Simulation summary

Calculations on SrCuCrS3 (Cmcm) with hybrid DFT (HSE06) yield a theoretical direct band gap of 1.23 eV.